First-principles data

| crystal | system | method | effective coordination number of cerium | mean bond distance of Ce to its bonded neighbours [Å] | effective coordination number of hafnium | mean bond distance of Hf to its bonded neighbours [Å] | effective coordination number of zirconium | mean bond distance of Zr to its bonded neighbours [Å] |
|---|---|---|---|---|---|---|---|---|
| polar orthorhombic (Pca21) Hf0.5Zr0.5O2 with Ce on 6.25% of the cation sites | clamped to the polar phase's (001) plane at +3% biaxial strain, in its own lowest orientation, one quasi-random Hf15Zr15Ce2O64 cell | r2SCAN+rVV10 | 6.6 | 2.281 | 6.5 | 2.141 | 6.5 | 2.155 |